According to LAK on r2SCAN geometries, an O atom (bonded to 2 Ga and 1 Zn; 3.04 Å from the defect) at an O vacancy holding one H (charge -1; as H on metal; the missing O was bonded to 2 In and 2 Ga; nearest metals Ga at 1.8 Å, Ga at 2.3 Å, In at 2.5 Å, Zn at 3.4 Å and In at 3.5 Å) in a-InGaZnO4 model prepared by cooling at 270 K/ps (remark: such values missed their lab check; a learned potential made the glass; the structure isn't a minimum in HSE06; it may ionize in a larger cell; metals trap two of the electrons, and in HSE06 such forms are almost never as stable as charge +1; includes a lasting rearrangement of the glass) has a nuclear quadrupole coupling constant C_Q of ¹⁷O of 4.80 MHz.